| formula | symmetry | functional | result |
|---|---|---|---|
| K2VBr2F4 | Fmmm | r²SCAN+U | Curie Weiss temperature -0.28 K |
| La2ZnSn | P4/mmm | r2SCAN | field gradient Vzz (La) 6.55 ×10²¹ V/m²; field gradient's asymmetry (La) 0.35; quadrupole coupling size (La) 32.6 MHz; highest NQR line (La) 6.91 MHz; field gradient Vzz (Zn) -2.74 ×10²¹ V/m²; field gradient's asymmetry (Zn) 0.00 |